the reaction HCOOH* → COOH* + H* on Ru(10-15) precovered with 0.6 cymene per nm², 1.69 nm² cell, cymene: p-cymene by r2SCAN+rVV10//rev-vdW-DF2 (remark: the same calculation in rev-vdW-DF2 missed its lab check on clean surfaces' barriers; the search may have missed a lower arrangement of the layer; the clean surface was searched harder than the layer; the clean surface's value is doubtful; the clean surface's cell may differ in width) -> difference in gas-referenced transition-state energy between the covered and clean surfaces (covered − clean) 0.15 eV
the reaction CH3OH* → CH3O* + H* on Rh(111) precovered with 1.9 (MeCp) per nm², 1.57 nm² cell by rev-vdW-DF2 (remark: this method missed its lab check on clean surfaces' barriers; it binds differently on the clean surface; the clean surface's cell may differ in width) -> difference in gas-referenced transition-state energy between the covered and clean surfaces (covered − clean) -0.06 eV
splitting of surface-bound SiH₃CH₃ into adsorbed SiH₂CH₃ and one hydrogen adatom on the silicon-terminated (110) face of Mo₃Si precovered with 5.9 iodine atoms per square nanometer, cell cross-section 1.35 nm^2 by optB88-vdW//rev-vdW-DF2 (remark: the same calculation in rev-vdW-DF2 missed its lab check on clean surfaces' barriers; the layer rearranges into a higher form than its reference, and a lower one may exist; getting through the layer probably has a higher barrier; it binds differently on the clean surface) -> difference in gas-referenced transition-state energy between the covered and clean surfaces (covered − clean) 1.30 eV
the reaction CH3CH(CH3)OH* → CH3CH(CH3)O* + H* on Mo(110) precovered with 2.3 (Cp) per nm², 1.75 nm² cell by RPBE//rev-vdW-DF2 (remark: the clean surface's cell may differ in width) -> difference in gas-referenced transition-state energy between the covered and clean surfaces (covered − clean) 0.56 eV